Calculated properties

When the H₃CO–Si(NH)(O)–S–Si–NH₂ dimer on a surface strained by +1.5% is calculated with DFT-PBE, the energy cost of strain and steric crowding is 1.15 eV per dimer and the E_ion is 3.90 eV.
When SmIr₃B₂ [P6/mmm] is calculated with DFT-r2SCAN, the volume is 13.6 Å3/atom.
When the (100) surface of MgPdSn [Pnma] is calculated with RPBE, the RPBE E_ad(CO) is -0.41 eV.
We ran DFT-r2SCAN on LiAlS₂ [P1] and found that its magnetic moment is 0.00 μB per atom.
We ran PBEsol on ZrO2: monoclinic ZrO2 with 1 N, 1 Ti and 1 H added, and 1 Zr removed, in charge state −2, structure 2b59d2 and found that its total energy change from the initial state is -2.17 eV.
We ran DFT-r2SCAN on Ca₃ScGe₄ [Pmm2] and found that its volume is 23.0 Å3/atom.
We ran PET-MAD corrected by r2SCAN+rVV10, by classical dynamics on Na₃YBr₆ [C2/m] (element: Na, temperature: 600, vacancies: 2) and found that its log₁₀ D_tr of Na (or upper bound) at 600 K for a vacancy fraction of 2% on its sublattice (classical MD, DFT-corrected potential) is -5.67 cm²/s, its log₁₀ σ_Na (ionic, 600 K, 2% of Na sites vacant, value or upper limit) is -1.07 log₁₀ of S/cm and its Arrhenius barrier E_act for Na diffusion at a vacancy fraction of 2% on Na sites, by MD with a DFT-corrected force field is 0.41 eV.
When Ba₃Nd₈HgPd₄O₂₀ [I4/m] is calculated with DFT-r2SCAN (remark: 4f moments left out), the magnetic moment is 0.00 μB per atom.